TiPtSi (F-43m) by HSE06 => calculated Eg (direct) 2.669 eV
Ga4Al2N4SbP (Cm), ε_biax = -1.5% in the (100) plane by PBEsol (remark: without LO-TO splitting) => highest-frequency Γ mode without LO–TO splitting 688 cm-1
Al2In2PAs3 (C2/m), ε_biax = +3.6% in the (001) plane by r2SCAN (remark: without LO-TO splitting) => highest-frequency Γ mode without LO–TO splitting 236 cm-1
Cd3Mg2STe4 (R3m) by r2SCAN (remark: without LO-TO splitting) => highest-frequency Γ mode without LO–TO splitting 360 cm-1
Ga3AlN3As (Pm), ε_biax = +1.2% in the (001) plane by r2SCAN => volume 13.7 Å^3/atom
TiTaP (Pmmn) by vdW-DF-cx => N(E) within ~0.2 eV of EF 0.537 states/eV per atom
MgPb2SSe2 (P-3m1) by optB88-vdW => heat of formation -0.93 eV atom⁻¹
BaAl2S2Se2 (Cccm) by PBEsol (remark: doubtful) => electron effective mass m* 0.63 mₑ
ScYInGa (P4mm), on the lattice of LaYInGa by r2SCAN => ab-plane electron-phonon resistivity at 300 K 55.17 μΩ-cm, 300 K lattice-scattering resistivity along c 62.65 μΩ-cm, electron-phonon coupling strength λ 0.689, electronic MFP λe (T = 300 K) 3.174 nm
θ-Al2O3 (C2/m), +1% biaxial strain in the (001) plane by PBEsol => static k value 9.0 [experiment: unstrained Al2O3 (amorphous): static permittivity = 9.8 (ac value)]
Ga4Al2BSb7 (R3m) by HSE06 => N(E) within ~0.4 eV of EF 0.042 states/eV per atom
ZnPbHg2SeTe3 (Pmm2), on the lattice of ZnCdHg2SeTe3 by MACE-MPA-0 (machine-learned potential) (remark: without LO-TO splitting) => highest-frequency Γ mode without LO–TO splitting 174 cm-1
WAuSe4 (P2/m) by r2SCAN => calculated Eg 0.00 eV
RbO2F2 (C2/m) by HSE06 => heat of formation -0.78 eV atom⁻¹
Ti2Rh (I4/mmm), ε_biax = -0.5% in the (100) plane by LDA => N(E) within ~0.2 eV of EF 0.510 states/eV per atom, average Fermi velocity 3.900 10⁵ m/s
LaScTe (P4/nmm) by r2SCAN => ρ_calc 6.131 g/cm³, average distance from each atom to its closest neighbor 3.134 Å, cell length a 4.428 Å, lattice constant c 8.604 Å, average La-site bond length (5 nearest neighbors) 3.298 Å
InGa6N7 (R3m) by PBEsol => elastic tensor component C13 87.59 GPa, elastic tensor component C33 372.8 GPa, elastic tensor component C44 77.53 GPa, Poisson's ratio (Voigt–Reuss–Hill average) 0.277, theoretical Vickers hardness (Hv, empirical model) 13.99 GPa, longitudinal sound velocity vl (polycrystalline) 6.919 km s⁻¹
YCo3NiSn (P2/m) by PET-OMat-S (machine-learned potential) => Hill-averaged shear modulus GH 56.58 GPa, isotropic Young's modulus in the Voigt–Reuss–Hill (VRH) scheme 145.4 GPa, max. Γ phonon freq. (computed cell) 295.4 cm-1, energy of mixing ΔE_mix (reference states: YNi4Sn and YCo4Sn, both in space group Cmmm) 22.71 meV/atom, Poisson's ratio (Voigt–Reuss–Hill average) 0.285, longitudinal sound velocity vl (polycrystalline) 4.858 km s⁻¹
Ti2Au2NiCuZn2 (P-4m2) by r2SCAN => calculated Eg 0.00 eV
PdCd (Pnma) by TM => calculated Eg 0.00 eV
Li3In (Fm-3m), at 3 GPa by PET-OMAD-S (machine-learned potential) (remark: without LO-TO splitting) => highest-frequency Γ mode without LO–TO splitting 394 cm-1
zinc-blende AlAs (F-43m), -3% uniaxial strain along [110] by WC => calculated Eg (direct) 1.760 eV [experiment: unstrained AlAs (zincblende, F-43m): smallest direct gap = 2.95 eV (300 K)]
TiVAs (P4/nmm) by SOGGA => N(E) within ~0.2 eV of EF 0.626 states/eV per atom
Ti3Co2Ag (P4/mmm) by LDA => net spin moment 0.00 μB per atom
Sr2SnSiO6 (P21) by r2SCAN+rVV10 => electron effective mass m* 0.46 mₑ
CuCd2GaSe4 (I-4), ε_biax = -1.2% in the (110) plane by r2SCAN (remark: without LO-TO splitting) => highest-frequency Γ mode without LO–TO splitting 246 cm-1
Cs4CuAg3Po4 (I-42m) by HSE06 (remark: doubtful: it includes the strain energy of another functional's geometry) => energy of mixing ΔE_mix (reference states: CsAgPo and CsCuPo, both in space group P4/nmm) 4.837 meV/atom
ScNi4In (F-43m) by PBEsol => N(E) within ~0.2 eV of EF 0.739 states/eV per atom, Drude ħω_p (rms average over x, y and z) 3.334 eV, ρ × λ (directional average) 12.32 10⁻¹⁶ Ω m²
Cs2K2Mg4SbAs3 (I4mm), ε_biax = +0.75% in the (001) plane by PBEsol+D3(BJ) => elastic strain energy 0.491 meV/atom, mean in-plane stress (negative in compression) 0.450 GPa
chalcopyrite CuGaSe2 by HSEsol => calculated Eg 1.40 eV [experiment: band gap = 1.73 eV (chalcopyrite, low temperature)]
Bi6WO12 (R-3), +4.5% shear strain between [1-100] and [11-20] by PBEsol => elastic strain energy 2.912 meV/atom, τ_shear 1.351 GPa
TiFeNiAl (F-43m) by r2SCAN => net spin moment 0.25 μB per atom